Calculated properties

Formula & Symmetry & System & Functional & Result & measured \\
\hline
B33 NiZr & - & He interstitial & r²SCAN & binding energy of a single interstitial He atom -2.43 eV; excess volume of the cell with one added He atom over the pristine cell 5.1 Å³; total magnetic moment of the cell with one extra He atom relative to the pristine cell 0.00 μB & - \\
indium fluoride & R$\bar{3}$c & - & r2SCAN+rVV10 & theoretical smallest direct gap 5.12 eV & band gap 8.2 eV \\
Ni$_{2}$La$_{3}$Si$_{2}$N$_{3}$ & I4/mmm & - & r²SCAN & ρ 6.59 g/cc; decomposition energy ΔE$_{d}$ (compound minus competing phases) -5 meV atom⁻¹; cohesive energy E$_{c}$ 5.75 eV atom⁻¹; D(E$_{F}$) 0.37 per eV per atom & - \\
Zr3TiC4 & R-3m & neutral C vacancy, C-rich & r²SCAN & formation energy 0.80 eV & - \\
chalcopyrite AgAlSe2 & I-42d & - & r2SCAN+rVV10 & hydrogenic donor binding energy 33.5 meV; effective donor Bohr radius a$_{D}$ 25.8 angstrom; ε$_{static}$ (point-charge screening) 8.3 & - \\
Cd$_{3}$Pd(H$_{2}$PO$_{3}$)$_{8}$·4H$_{2}$O & P1 & - & r2SCAN+rVV10 & heat of formation -1.42 eV atom⁻¹ & - \\
Ni$_{12}$BaB$_{6}$ & R$\bar{3}$m & S interstitial & r²SCAN & excess volume of the cell with one added S atom over the pristine cell 18.2 Å³; total magnetic moment of the cell with one extra S atom relative to the pristine cell 0.00 μB & - \\
Ti$_{2}$HfGe & Cmcm & (0 1 0) surface & r²SCAN & work function 3.05 eV & - \\
TiGeSi & Cmcm & - & r2SCAN+rVV10 & total magnetic moment per atom 0.00 μ_B/atom & - \\
NbSnO$_{4}$ & Cm & Al interstitial & r2SCAN, against HSE06's band edges & depth of the deepest CTL from the closest band edge 0.42 eV & - \\
Sn$_{6}$Fe$_{6}$Lu & P6/mmm & - & GGA-PBEsol & incompressibility 123 GPa & - \\
Ti4AlN2 & Cmcm & (023) surface & r²SCAN & surface energy σ 2.06 J/m^2 & - \\
Ta3Sn & Pm-3n & (210) surface & r²SCAN & work function 4.32 eV & - \\
Be$_{2}$Ge$_{2}$As$_{3}$P & C2 & (2 0 $\bar{1}$) surface & r²SCAN & surface energy σ 1.02 J/m^2 & - \\
SnOsSc$_{2}$ & P2$_{1}$/m & - & r2SCAN+rVV10 & mean atomic volume 19.3 Å^3/atom & - \\
Rh$_{6}$LaSb$_{4}$ & P$\bar{6}$m2 & (11$\bar{2}$1) surface & r²SCAN & surface energy σ 1.26 J/m^2 & - \\
Bi$_{6}$TiO$_{16}$P$_{2}$ & C2 & - & r2SCAN+rVV10 & incompressibility 74 GPa & - \\
Hf3SiC & Cmcm & dilute Pd solute & r²SCAN & solution energy of Pd on the Si site -0.32 eV; enthalpy of solution of Pd substituting for Si at the solubility limit 0.77 eV; relaxation volume of Pd on the Si site 3.7 Å³ & - \\
Bi7AlGe8Te20 & P3m1 & - & r2SCAN+D4 & theoretical bandgap energy 0.84 eV & - \\
Bi$_{2}$TeS$_{2}$ & R3m & - & r2SCAN+D4 & mean atomic volume 29.0 Å^3/atom & - \\
ordered Hg$_{0.25}$Zn$_{0.75}$S & Pmn2$_{1}$ & - & r2SCAN+rVV10 & theoretical bandgap energy 1.74 eV & - \\
CuGe$_{2}$P$_{3}$ & Cc & - & an optimally tuned hybrid (PBE-based, with a spin-orbit correction) & theoretical energy difference ΔE$_{g}$ between the smallest direct and fundamental band gaps using the optimally tuned (OT) hybrid 0.42 eV & - \\
CoEr6Te2 & Amm2, No. 38 & - & r2SCAN+rVV10 & heat of formation -0.73 eV atom⁻¹ & - \\
Ni$_{5}$Co$_{3}$ & Cmmm & - & r²SCAN & modulus of rigidity 77 GPa; E-modulus 207 GPa & - \\